Formula	Space group	System	Theory	Remark	Result
Ca8Zn3Ag	P422	-	DFT (PBEsol)	-	lowest zone-center optical phonon frequency (negative if imaginary) -34.28 cm-1
monoclinic ZnLi2SiSe2S2	C2, #5	-	HSE06 hybrid DFT	-	volume 21.1 A^3/atom
monoclinic AlGaS2Se	Cm, #8	-	rVV10	-	lowest zone-center optical phonon frequency (negative if imaginary) 87.74 cm-1
hexagonal Lu2TeSeH2	P-6m2, #187	2/2 SL	r2SCAN meta-GGA	-	calculated density 9.162 g/cc; mean nearest-neighbour (NN) spacing 2.461 Å; a 3.822 Å; unit-cell edge length c 16.00 Å; average distance from Te to its 12 nearest neighbors 3.043 Å; average distance from Se to its 12 nearest neighbors 2.916 Å
Hg3S2Se	P31m	-	r²SCAN0	-	calculated band-gap energy 1.04 eV
trigonal InSb3N2As2	P3m1, #156	-	r²SCAN-L	-	harmonic mean of the directional hole effective masses 0.229 m0
BaPbC4N4S4	C2	-	PET-OMAD-S (machine-learned potential)	-	Voigt–Reuss–Hill shear modulus 11.82 GPa; E_VRH 29.99 GPa; maximum zone-centre vibrational frequency of the computational cell 2040 cm-1; E_mix (ref. PbC2N2S2 and BaC2N2S2, both C2/c) 4.580 meV atom⁻¹; Hill-averaged Poisson ratio 0.269; aggregate compressional wave velocity VP 3.296 km s⁻¹
rhombohedral MgCaAsCl	R-3m, #166	at 6 GPa	HLE16	-	calculated band-gap energy 2.60 eV
Hf4N	Pm-3m	-	revTPSS	-	volume 17.8 A^3/atom
hexagonal AlInPt2Zn4	P-6m2, #187	-	DFT-LDA	-	enthalpy of formation -0.36 eV per atom
cubic Mg3NSb	Pm-3m, #221	-	DFT (PBEsol)	doubtful	direction-averaged optical dielectric constant 15.34; zero-frequency electronic refractive index (directional average) 3.917
θ-TaN	-	-	optB88-vdW	-	lowest zone-center optical phonon frequency (negative if imaginary) 513.1 cm-1
tetragonal W2ZrTa3	P4/mmm, #123	in the unit cell of Ta3NbW2	HSE06 hybrid DFT	without LO-TO splitting	top zone-centre optical mode 206 cm-1
orthorhombic WSnCu6Se4S4	Imm2, #44	-	DFT (PBEsol)	without LO-TO splitting	top zone-centre optical mode 424 cm-1
cubic MgCa3Te4	Pm-3m, #221	-	DFT (PBEsol)	-	aggregate compressional wave velocity VP 4.117 km s⁻¹; aggregate shear-wave velocity VS 2.393 km s⁻¹; Debye temperature from elastic constants 254.3 K
AuCl	I41/amd	-	GLLB-SC	-	calculated band-gap energy 3.15 eV
VGeO4	I-4	-3% uniaxial strain along [001]	DFT (PBEsol)	without LO-TO splitting	top zone-centre optical mode 833 cm-1
TaNb2C3	P-6m2	-	DFT (PBEsol)	-	elastic stiffness c33 737.1 GPa; elastic stiffness c44 58.39 GPa; Hill-averaged Poisson ratio 0.324; aggregate compressional wave velocity VP 6.775 km s⁻¹; aggregate shear-wave velocity VS 3.458 km s⁻¹; Debye temperature from elastic constants 513.6 K
monoclinic Zn4Cd2SOTe4	C2, #5	-	r2SCAN meta-GGA	-	harmonic mean of the directional hole effective masses 0.205 m0; maximum zone-centre vibrational frequency of the computational cell 368.1 cm-1; E_mix (ref. CdZn2STe2 and CdZn2OTe2, both Imm2) -2.819 meV atom⁻¹
cubic Y4AsN3	Pm-3m, #221	-	vdW-DF2	-	bulk modulus B 111 GPa
rutile VO2	P42/mnm, #136	at 2.5 GPa	PBEsol+DMFT	-	largest local d moment surviving at long times in the paramagnet 0.634 Bohr magnetons; largest instantaneous d-shell moment m_inst 1.571 Bohr magnetons; m*/m_band 1.995
orthorhombic ordered Hf0.5Zr0.5O2	Pmn21, #31	-	MACE-MPA-0 (machine-learned potential)	-	enthalpy of formation -3.52 eV per atom
orthorhombic Mo2TiWTe8	Pmm2, #25	at 1.5 GPa	LAK	-	near-Fermi-level density of states (DOS, window half-width ≈ 0.4 eV) 0.386 states/eV per atom
Zn6TeS4Se	Cm	-	DFT (PBEsol)	-	static dielectric constant κ 9.7
Pb2SnSTe2	P3m1	at 1.5 GPa	CHGNet 0.3.0 (machine-learned potential)	without LO-TO splitting	top zone-centre optical mode 147 cm-1
orthorhombic RuNbVTa	Imma, #74	-	r²SCAN+SOC	-	near-Fermi-level density of states (DOS, window half-width ≈ 0.4 eV) 0.603 states/eV per atom; E_mix (ref. Ta2NbRu and V2NbRu, both P4/mmm) 42.86 meV atom⁻¹
orthorhombic YRa2SbO6	Immm, #71	in the unit cell of Ra2YBiO6	HSE06 hybrid DFT	-	calculated minimum direct band gap 4.734 eV
TaTi3C2N2	P3m1	-	rev-vdW-DF2	doubtful: it includes the strain energy of another functional's geometry	enthalpy of formation -1.01 eV per atom
tetragonal Cu4Zn5	I4/mmm, #139	-	DFT-LDA	-	near-Fermi-level density of states (DOS, window half-width ≈ 0.2 eV) 0.212 states/eV per atom
BaMgPF	P4/nmm	-	MS-PBEl	-	volume 22.7 A^3/atom
Ga3InAs2Sb2	Pmm2	-	DFT (PBEsol)	-	volume 27.0 A^3/atom
HfIn2Zn	I-4m2	-	HISS	-	calculated band-gap energy 0.00 eV